formula; symmetry; system; observed; theory; remark; result
cubic CoPt; #221; pressure: 4 GPa; CoPt (CuAuI type, P4/mmm) at ambient pressure: ordered moment = 1.6 μB (for Co, ordered); DFT (LDA); -; "DOS within ~0.2 eV of EF 1.855 states/eV per atom; mean Fermi speed 2.265 10⁵ m/s; spin polarization near EF -69.62 %; largest atomic spin magnetic moment 1.736 μ_B"
Co2Si-type dinickel germanide; -; -; -; DFT-PBE; -; "a-axis length 5.151 Å; unit-cell edge length b 3.836 Å; length of lattice vector c 7.287 Å; density ρ 8.765 g/cm^3; ⟨dNN⟩ 2.393 Å"
WMoN2; P-6m2; P-6m2 order with 25% unlike pairs; -; PET-OMAD-S (machine-learned potential); -; volume per atom 10.0 Å^3/atom
orthorhombic Fe2NiCu2; #71; -; -; EAM (force field); -; "modulus of rigidity (Hill average) 42.41 GPa; modulus of elasticity (Hill average) 115.2 GPa; Poisson's ratio νH in the Hill approximation 0.357; polycrystalline longitudinal sound velocity 4.753 km/s; aggregate shear-wave velocity VS 2.238 km/s; θD^el 330.6 K"
tetragonal CaLa2Cu2O6; #139; -; -; SevenNet-0 (machine-learned potential); -; "elastic tensor component C44 19.37 GPa; Poisson's ratio νH in the Hill approximation 0.350; polycrystalline longitudinal sound velocity 5.418 km/s; aggregate shear-wave velocity VS 2.603 km/s; θD^el 370.0 K"
tetragonal aluminum vanadate; #119; -; -; PBE0; -; calculated minimum vertical band gap 2.532 eV
rhombohedral ordered Sn0.25Si0.75; #160; -; -; GFN1-xTB (tight binding); -; volume per atom 24.4 Å^3/atom
trigonal Rb4TiPtCl12; #164; -; -; PET-MAD-S 1.6+D3(BJ) (machine-learned potential); -; formation energy per atom -1.84 eV/atom
orthorhombic AgCuAu2Sn2; #71; +1.5% uniaxial strain parallel to [001]; -; PET-OMat-S (machine-learned potential); -; volume per atom 19.9 Å^3/atom
Pb2ZrTiO6; I4mm; +1.6% uniaxial strain along [001]; -; DFT-PBE; -; "strain energy 0.116 meV per atom; σ_uniaxial (tensile > 0) 0.161 GPa"
trigonal GaB3N2Sb2; #156; -; -; PET-OMAD-S (machine-learned potential); without LO-TO splitting; highest-frequency Γ mode without LO–TO splitting 886 1/cm
monoclinic CoCu; #12; C2/m ordering; -; DFT (r2SCAN); doubtful: it includes the strain energy of another functional's geometry; total-energy difference E − E(ordered Cm) 4.649 meV per atom